Calculated properties

At the ωB97M-V/SMD//B3LYP-D4 level, the first transition state in the aqueous cleavage of the Si-N bond of Si(NH2)(OH)2-NHSiH3 (a cluster model of silicon nitride) by H3PO4 (3 further explicit waters, etchant at 1 mol/L, associative path; at this point: Si-O forms) shows a Si–N(leaving group) Wiberg bond index of 0.82, an IAO net charge q(Si) of the central atom of 1.85 e, a charge of the departing N atom in the intrinsic atomic orbital basis of -1.19 e and a forming-bond Si–O Wiberg index of 0.10.

According to HSE06-D3(BJ) on r²SCAN+rVV10 geometries, one NH3 molecule on a suspended pristine bilayer of hexagonal SiO2 (remark: r2SCAN+rVV10 missed its lab check on the few such cases measured) has a physisorption energy E_phys (negative if exothermic) of -0.140 eV and a ΔE (in-pore well, vs. free gas) of -0.026 eV.

At the r2SCAN level, Ti_In point defect close to the interface of amorphous HfO2 on amorphous In3GaZn2O8 (3.1 Å into the a-In3GaZn2O8 from interface 1) (remark: one site in one model; shallow levels aren't counted) shows an equilibrium charge state over the entire bandgap of amorphous In3GaZn2O8 of 1 e.

At the PBEsol level, Mo_5 cluster on the clean TiC(100) surface (unreacted with the surface) (remark: the same calculation in r2SCAN+rVV10 missed its lab check) shows an energy of the heaped or upright form less the flat-lying form of -0.23 eV.

At the r²SCAN ΔSCF on r²SCAN+rVV10 geometries level, an O atom (bonded to W) of intact adsorbed WOCl4 on amorphous Al2O3 with 7.2 OH per nm² (coverage 0.90 per nm²) (remark: not checked against measurements; one small patch, and a learned potential made the glass; the surface is metastable, as it has a lower form; a bond of the surface opens; less sure, as electrons probably drifted into a level that the hole pulls down) shows an O 1s binding energy shift relative to O bonded to W in gas-phase WOCl4 of -2.27 eV and a final-state effect on the O 1s core-electron binding energy shift from O bonded to W in gaseous WOCl4 of -1.00 eV.

At the scalar-relativistic r²SCAN level, a pair of neutral Mg and Ti atoms in vacuum (lowest-energy state found, ratio of the interatomic potential to the unscreened nuclear repulsion) (remark: not checked against measurements; r2SCAN's free Ti atom has a configuration that isn't the lowest in CCSD(T)) shows a screening function Φ(R = 1.4 Å) of 0.00510, a screening function Φ(R = 1.5 Å) of 0.00393, a screening function Φ(R = 1.6 Å) of 0.00300, a screening function Φ(R = 1.8 Å) of 0.00174, a screening function Φ(R = 2 Å) of 0.000950 and a screening function Φ(R = 2.2 Å) of 0.000364.

At the PBE0-D3(BJ)//ωB97X-D3(BJ) level, the gas-phase reaction Si(CH3)3(OCH3) + Si(O)(OSiH3)3 → Si(CH2)(CH3)2(OCH3) + Si(OH)(OSiH3)3 (second reactant: a molecular model of a non-bridging oxygen, which is an Si-O radical; surface modeled: silica) (remark: not checked against measurements) shows a reaction enthalpy ΔH_r (298 K) of -83.0 kJ mol⁻¹.

At the B3LYP-D4/C-PCM level, the second intermediate in the aqueous cleavage of the Si-Si bond of Si(OH)3-SiH3 (a cluster model of silicon) by OH⁻ (2 further explicit waters, etchant at 1 mol/L, associative path; at this point: with the bond broken and a new group on the center) shows a Si–Si distance to the leaving group of 4.233 Å.

At the PBE0-D3(BJ) on r²SCAN+rVV10 geometries level, the reaction Si-H + H2S → Si-SH + H2 of one molecule with one Si-H bond in SiN:H (amorphous, H content 20 at.%, model Si44N62H26) (one representative 1.47 Å bond, attacked Si coordinated by 1 H and 3 N, leaving H by 1 Si) (remark: barely checked against measurements; the glass is a bond-switching model; other bonds change too; probably about 0.2 eV too low, to judge by coupled cluster on molecules; leaves out any barrier to the bond's final parting) shows a ΔE‡ (relative to the separated gas molecule and glass) of 1.83 eV and a barrier to reaction from the molecule's energetically most favourable state beside the bond of 1.71 eV.

According to r²SCAN on r²SCAN+rVV10 geometries, the adsorbed product of the step Si-H* + SiMe3(NMe2) → Si-SiMe3* + HNMe2 on H/4H-SiC(0001) (1 ML, atop Si) (adsorbed at a surface density of 1.02 × 10¹⁴ per cm²) (remark: the product may have lower forms) has an adsorbate-induced VL shift vs. the surface before adsorption of -0.35 eV.

At the HISS level, interstitial O in amorphous In-Ga-Zn oxide (In:Ga:Zn = 2:1:3) (at a site where it rests at charge 0 as a peroxide ion, with O bonded to In at 2.15 Å, In at 2.27 Å, and O bonded to Zn at 1.93 Å, Zn at 2.07 Å, Fermi level at the conduction band minimum, against ½O2) (remark: a learned potential made the glass; not checked against measurements, and a related check on crystals missed; a single hole may be bound too weakly; one site in one model) shows a formation energy of the defect in the -1 charge state of 0.13 eV.

According to PBE0-D3(BJ), gaseous Pt(iPrCp)2 has a shortest Pt-C distance, centre to ligand of 2.098 Å, a largest Pt-C separation between central Pt and a ligand C of 2.795 Å, an IAO net atomic charge on the central platinum atom of 0.62 e and a QTAIM charge on the central Pt of 0.28 e.

According to RPBE//rev-vdW-DF2, C2H4* → 2 CH2* on Al-terminated Al3Ti(110) has an E_TS relative to the gas-phase reactant of 1.34 eV.

At the PBE0-D3(BJ)//ωB97X-D3(BJ) level, the loss of GeH3 from Zn(GeH3)Cl to give ZnCl in the gas phase (remark: not checked against measurements) shows a 0 K bond dissociation energy of 2.92 eV.

At the RPBE on r²SCAN geometries level, Rh on W's site in amorphous Ru46W28N26 (mean over sites) (remark: not checked against measurements; a learned potential made the glass; only 2 sites gave a value; sites were chosen for an easy hop of the host's atom) shows an E_m into a neighbouring V_W of 0.89 eV.

According to r²SCAN+rVV10, rutile-phase TiO2 containing 2 Ga in place of Ti and 1 vacant O site per 16 formula units (stress-free Cm structure, most stable atomic arrangement found, ideal rutile cell setting (a ≤ b)) (remark: not checked against measurements; functionals disagree on how polar it is; the cell is polar, so this may be a frozen ferroelectric's response; undoped rutile TiO2 comes out much too soft; includes local shifts around the defects) has a P_ion (formal charges) of 4.6 μC/cm².

According to r²SCAN+rVV10, Mo(110) under 3% of biaxial compression has an ε_d − E_F of surface-layer Mo of -0.26 eV.

At the HSE06 level, N on O's site in amorphous In-Ga oxide (In:Ga = 2:1) (at an O site originally bonded to In at 2.12 Å, In at 2.15 Å, In at 2.24 Å, In at 2.26 Å, Fermi level at the conduction band minimum, against ½N2 and ½O2) (remark: a learned potential made the glass; not checked against measurements, and a related check on crystals missed; one site in one model) shows a formation energy of the defect in the +1 charge state of 4.52 eV and a formation energy of the defect in the -1 charge state of 3.82 eV.

At the r2SCAN level, Mg substituting for Sc in cubic Sc2O3 (charge -1, on the Sc site with 6 O at 2.12 Å, atom: Sc with 6 O at 2.08 to 2.17 Å, 3.2 Å from the defect) shows a Sc Bader charge q (ground state) of 2.06 e and a change in Sc Bader charge relative to the perfect crystal of -0.01 e.

At the HSE06 level, the F interstitial next to Al substituting for Ga in InGaZnO4 (indium gallium zinc oxide) (#10) (cation-ordered supercell, global-minimum configuration found per charge state) (remark: the supercell may bias an open shell's anisotropy; not checked against measurements) shows a slope of the defect formation energy versus biaxial strain in the (001) plane (tensile positive) for charge state 0 of -192 meV/% and a slope of defect formation energy vs. axial tensile strain, uniaxial stress in the [100] direction, q = 0 of -56 meV/%.

At the HSE06 + Boltzmann transport with a constant mean free path level, Lu3Ir (Pnma) (r2SCAN structure, axes c < a < b) (remark: the same calculation in r2SCAN missed its lab check; the mean Hall coefficient's sign depends on the scattering that is assumed) shows an ordinary low-field Hall coefficient R_H for B ∥ a at 295 K (negative for electrons) of -6.74 ×10⁻¹⁰ m³/C, an ordinary Hall coefficient for B ∥ b and ω_cτ ≪ 1 at 295 K (R_H < 0 for electrons) of 3.44 ×10⁻¹⁰ m³/C, a low-field ordinary R_H (295 K, H ∥ c) of -3.06 ×10⁻¹⁰ m³/C and a directional mean of the ordinary Hall coefficient for ω_cτ ≪ 1 at 295 K (R_H < 0 for electrons) of -2.12 ×10⁻¹⁰ m³/C.

According to RPBE, nitrogen displaced off-center from the silicon lattice site in YSi (yttrium silicide) (#63) (remark: not checked against measurements) has a relative formation energy of N (most stable site = 0) under extreme Y-rich conditions, at which a native defect forms at no energy cost of 0.00 eV, a relative formation energy of N (most stable site = 0) under extreme Si-rich conditions, at which a native defect forms at no energy cost of 2.60 eV and a ΔE_f relative to the most stable N site (midpoint chemical potentials) of 0.99 eV.

According to r²SCAN+rVV10, rocksalt-phase Al0.67Sc0.33N, O on 12.5% of anion sites, compensating cation vacancies on 4.17% of cation sites (relaxed lattice parameters and positions (zero stress), one Al30Sc16N42O6 SQS, no configurational averaging) (remark: this method missed its lab check) has a ΔE vs. wurtzite (B4) of 83.9 meV per formula unit.

At the r²SCAN+rVV10 level, Ga-doped rocksalt Al0.83Sc0.17N with 50% of the cation sites substituted (relaxed lattice parameters and positions (zero stress), one Ga24Al16Sc8N48 SQS, no configurational averaging) (remark: this method missed its lab check) shows a ΔE vs. wurtzite (B4) of 465.0 meV per formula unit.

According to r²SCAN + Boltzmann transport, Al/Sc-terminated L12 Al3Sc(210) with a flat, clean surface (primitive surface unit cell) (remark: this method missed its lab check on pure metals) has a drift-momentum loss fraction 1 − p on electron scattering (specular = 0) of 0.634, a dρ/d(1/t) per surface in the thick-film limit, averaged over transport directions of 16.21 μΩ cm nm, a resistivity size-effect coefficient per surface, Δρ × t, thick-film limit, transport along [001] of 13.34 μΩ cm nm, a resistivity size-effect coefficient per surface, Δρ × t, thick-film limit, transport along [1-20] of 19.12 μΩ cm nm, a diffuse scattering fraction 1 - p before relaxation (0 for specular scattering) of 0.634 and a thickness-normalized surface resistivity contribution, Δρ·t per surface, thick film, hypothetical perfectly diffuse surface of 25.58 μΩ cm nm.

At the LDA on r²SCAN+rVV10 geometries level, a freestanding (111)-oriented ZrO2 thin film 2 cation layers thick, cut from the ferroelectric orthorhombic Pca2_1 phase (P along [001], double-sided H2O adsorption (4 per face) with 1 H⁺ removed at P+ and re-adsorbed at P−, all per 46 Å² cell) (remark: not checked against measurements) shows a surface energy (mean of both faces, relative to the crystal and free H2O at 0 K) of -0.72 J m⁻², a ΔE vs. bulk m-phase (P21/c) and free H2O at 0 K of -471.0 meV per cation, an E(parent bulk) − E(monoclinic P21/c bulk) of 40.1 meV per cation and a change in total energy per cell when the adsorbate-free film takes up H2O (negative if stabilizing) of -12.135 eV.

At the HSE06 on r²SCAN+rVV10 geometries level, Sc-doped tetragonal (P42/nmc) ZrO2 with Sc on 6.25% of cation sites and compensating vacancies on 1.56% of O sites (relaxed lattice parameters and positions (zero stress), one Zr30Sc2O63 SQS, no configurational averaging) (remark: not checked against measurements) shows a highest occupied level relative to that of the polar Pca2_1 phase, aligned at the anions of -0.15 eV and a conduction band minimum relative to that of the polar Pca21 phase (aligned at the anions) of 0.52 eV.

At the r2SCAN level, the Co interstitial in monoclinic HfO2 (M_tot = 2 μ_B at q = +1, M_tot = 1 μ_B at q = 0, metastable state at q = 0) (remark: such barriers missed their lab check, and real ones can be far lower) shows an E_b,n (classical, CC diagram, q = +1 before capture) of 0.00 eV and a Marcus barrier height for electron trapping at the defect with charge +1 of 0.00 eV.

According to PBEsol, randomly distributed Fe_Si substitutional defects in FeSi2 (iron silicide) (#123) (9% Si-site defects, equivalent to 6.2 in every 100 lattice sites, spins initialized ferromagnetically) has a typical nearest-neighbor distance d(Fe–Fe) of 2.49 Å, a typical nearest-neighbor distance from Fe to Si of 2.30 Å and a typical nearest-neighbor distance d(Si–Si) of 2.36 Å.

According to r2SCAN, TaN (tantalum nitride) (#187) (WC-type phase, compressed in the [10-10] direction under uniaxial stress conditions) has a lateral strain in the [-12-10] direction at 0.8% axial compression of 0.2 %, a lateral strain in the [-12-10] direction at 2% axial compression of 0.6 %, a lateral strain in the [-12-10] direction at 4% axial compression of 1.2 %, a lateral strain in the [-12-10] direction at 6% axial compression of 1.9 %, a lateral strain in the [-12-10] direction at 8% axial compression of 2.7 % and a lateral strain in the [-12-10] direction at 10% axial compression of 3.7 %.

According to PBEsol, wurtzite GaN doped with 8.33% Gd on the cation sites ((0001) thin film under -3% biaxial strain, one quasirandom Ga44Gd4N48 supercell) (remark: not checked against measurements) has an a of 3.142 Å and a unit-cell dimension along the c axis of 5.332 Å.

At the r²SCAN with HSE06 band edges level, Bi on Al's site in zinc-blende AlAs (F-43m) shows a maximum stable charge state, q_max of 2 e and a lowest stable charge state of 0.00 e.